formula, space group, system, method, remark, result
an isolated pair of neutral B and Co atoms, -, "lowest electronic state found, relative to the separate atoms", scalar-relativistic PBE0, not checked against measurements, interatomic potential at 1.4 Å -1.353 eV
"Si(001)-(2×1), otherwise clean, 1 subsurface As atom under the site", -, "reaction H* + H* → H2(g) (recombinative desorption) at neighbouring atoms of two dimers in one row (Si-H and Si-H), A = 2.36 nm² per surface cell", r2SCAN+rVV10, not checked against measurements; a bare dimer is flat rather than buckled in some state; includes a rearrangement after desorption, desorption energy E_des (gaseous product) -0.19 eV
amorphous InGaZnO4 generated with a cooling rate of 3 K/ps, -, "Ga atom (neighbours O at 1.81, 1.85, 1.87 and 1.87 Å; nearest metal Zn at 2.80 Å; 2.29 Å from the defect) at an O vacancy (charge +2; the missing O was bonded to 2 In, 1 Ga and 1 Zn; nearest metals In at 2.0 Å, Zn at 2.1 Å, Ga at 2.3 Å, In at 2.8 Å and In at 2.8 Å)", r2SCAN ΔSCF, "not checked against measurements; a learned potential made the glass; includes a lasting rearrangement of the glass; without the cell's charged background, about 0.2 eV higher per unit of positive charge", ΔBE(Ga 2p) relative to the Ga mean in the defect-free film 0.00 eV
"Hf0.5Zr0.5O2 with the monoclinic P21/c structure, La acceptors on 6.25% of the cation sublattice, O-site vacancies (1.56%) providing charge compensation", -, "in-plane lattice fixed to the polar phase's (111) plane at 0% biaxial strain, most stable orientation of this phase, one Hf15Zr15La2O63 special quasirandom structure", LDA, not checked against measurements; the monoclinic phase is strongly distorted, smallest of the three pseudocubic lattice parameters 4.903 Å; intermediate pseudocubic lattice parameter 5.035 Å; largest of the three pseudocubic cell lengths 5.255 Å
superlattice built from repeated rutile TiO2/SiO2 (100) bilayers, -, "stacking: 3/3 cation planes, applied stress: none, space group: P2/m, reference axes: ideal rutile cell", PBEsol on r2SCAN+rVV10 geometries, not checked against measurements, mean Z*aa(Ti) 4.33 e; mean titanium dynamical effective charge along the b axis 5.12 e; mean Born effective charge Z*cc of Ti 7.61 e; mean Z*aa(Si) 5.19 e; mean silicon dynamical effective charge along the b axis 4.25 e; mean Born effective charge Z*cc of Si 4.18 e
dissociation of adsorbed RuH2 into RuH* and H* on Al-terminated RuAl(100), -, -, RPBE//rev-vdW-DF2, -, activation energy (Ea) relative to the adsorbed reactant state 1.18 eV
alpha-quartz SiO2, P3221, "B on Si's site next to P on Si's site, charge +1, spin 1/2, about C1 symmetry", DD-PBE0 on HSE06 geometries, -, sum of B atomic spin populations -0.02 electrons; sum of O atomic spin populations 1.03 electrons; sum of P atomic spin populations 0.00 electrons; sum of Si atomic spin populations 0.00 electrons
hexagonal La2O3, P-3m1, "F-vacancy pair (F_{O}–V_{La}), lowest-energy structure taken separately for each charge", DD-r2SCAN, the supercell may bias an open shell's anisotropy; not checked against measurements, "rate of change of the formation energy with equibiaxial tensile strain in (001), charge -3, Fermi level at the top of the valence band -152 meV/%; lowest slope of formation energy vs. tensile strain among defect orientations, uniaxial stress along [100], charge -3, Fermi level at the valence band maximum -29 meV/%; formation energy change per unit tensile strain under [100] uniaxial stress, highest value over orientations, q = -3, EF at the valence band maximum -29 meV/%"